Calculated properties

* coincidence interface of Ir(111) with Ta-terminated WC-type TaN(0001), 16:13 surface unit cells, twist angle 13.9°, in-plane strain in TaN of 2.7% and 2.7%: DFT-r2SCAN (remark: an idealized interface) lowest formation energy of an interfacial Ir vacancy (against bulk Ir) 1.15 eV, lowest formation energy of an interfacial Ir interstitial (against bulk Ir) 4.11 eV